Computed values

Crystal & Symmetry & System & Functional & Remark & Result & measured \\
\hline
Cs₂ZrSe₃ & Cmcm & neutral vacancy on the selenium sublattice (6-fold site), pure-element reservoirs, 24-atom supercell & PBEsol & - & defect formation energy 3.38 eV & - \\
MgAl₁₁N₈As₄ & P3m1 & two widely spaced dopants & PBEsol+D3(BJ) & doubtful: it includes the strain energy of another functional's geometry & interaction energy of the pair (negative for attraction) -0.211 eV & - \\
Zr3WN6 & Cmc21 & - & HSE06 & - & energy of formation -1.32 eV/atom & - \\
keatite (SiO2) & P43212 & - & SCAN & doubtful: it includes the strain energy of another functional's geometry & energy of formation -3.08 eV/atom & SiO2 (phase not stated): formation enthalpy = -910.9 kJ/mol, or -3.147 eV/atom (298 K) \\